Mo(110) (clean surface), ordered monolayer of the sulfonic acid C6H6O3S (R-SO3H → RSO3* + ½ H2, R = phenyl), 4.77 molecules per nm², 2 per cell by optB88-vdW on rev-vdW-DF2 geometries (remark: not checked against measurements; noisy by about 0.05 eV) => bare-surface work function Φ0 4.85 eV
bare Nb(110), ordered monolayer of the thiol C8H18S (R-SH → RS* + ½ H2, R = octyl), 4.34 molecules per nm², 1 per cell by optB88-vdW on rev-vdW-DF2 geometries (remark: not checked against measurements; noisy by about 0.05 eV) => bare-surface work function Φ0 4.71 eV
Ir(111) (clean surface), ordered monolayer of the alkyne C10H18 (R-C≡CH → RCC* + ½ H2, R = octyl), 3.93 molecules per nm², 1 per cell by rev-vdW-DF2 (remark: not checked against measurements) => bare-surface work function Φ0 5.78 eV
clean TiN(100) surface, ordered monolayer of the carboxylic acid C7H5F9O2 (R-COOH → RCOO* + ½ H2, R = 1H,1H,2H,2H-perfluorohexyl), 3.2 molecules per nm², 2 per cell by optB88-vdW on rev-vdW-DF2 geometries (remark: not checked against measurements; noisy by about 0.05 eV) => bare-surface work function Φ0 3.19 eV
Ta(110) (clean surface), ordered monolayer of the carboxylic acid C12H25NO2 (R-COOH → RCOO* + ½ H2, R = 11-aminoundecyl), 3.72 molecules per nm², 2 per cell by r2SCAN+rVV10 on rev-vdW-DF2 geometries (remark: not checked against measurements) => bare-surface work function Φ0 5.01 eV
Cu(110) (clean surface), ordered monolayer of the carboxylic acid C19H38O2 (R-COOH → RCOO* + ½ H2, R = octadecyl), 5.58 molecules per nm², 1 per cell by r2SCAN+rVV10 on rev-vdW-DF2 geometries (remark: not checked against measurements) => bare-surface work function Φ0 4.55 eV
clean NiAl(110) surface, ordered monolayer of the amine C12H27N (R-NH2 → RNH2*, R = dodecyl), 4.33 molecules per nm², 1 per cell by optB88-vdW on rev-vdW-DF2 geometries (remark: not checked against measurements; noisy by about 0.05 eV) => bare-surface work function Φ0 4.92 eV
clean Ta-terminated θ-TaN(0001), ordered monolayer of the carboxylic acid C13H26O2 (R-COOH → RCOO* + ½ H2, R = dodecyl), 5.38 molecules per nm², 2 per cell by rev-vdW-DF2 (remark: not checked against measurements) => bare-surface work function Φ0 5.32 eV
clean RuAl(110) surface, ordered monolayer of the phosphonic acid C12H11O3P (R-PO(OH)2 → RPO3H* + ½ H2, R = biphenyl-4-yl), 3.99 molecules per nm², 2 per cell by optB88-vdW on rev-vdW-DF2 geometries (remark: not checked against measurements; r2SCAN+rVV10's magnetism here may be an artefact; noisy by about 0.05 eV) => bare-surface work function Φ0 4.91 eV
Ni(111) (clean surface), ordered monolayer of the carboxylic acid C12H25NO2 (R-COOH → RCOO* + ½ H2, R = 11-aminoundecyl), 4.81 molecules per nm², 1 per cell by optB88-vdW on rev-vdW-DF2 geometries (remark: not checked against measurements; noisy by about 0.05 eV) => bare-surface work function Φ0 5.39 eV
bare Pt(111), ordered monolayer of the sulfonic acid C18H38O3S (R-SO3H → RSO3* + ½ H2, R = octadecyl), 5 molecules per nm², 1 per cell by r2SCAN+rVV10 on rev-vdW-DF2 geometries (remark: not checked against measurements) => bare-surface work function Φ0 5.84 eV
Al(111) (clean surface), ordered monolayer of the alkyne C14H26 (R-C≡CH → RCC* + ½ H2, R = dodecyl), 4.84 molecules per nm², 1 per cell by rev-vdW-DF2 (remark: not checked against measurements) => bare-surface work function Φ0 4.32 eV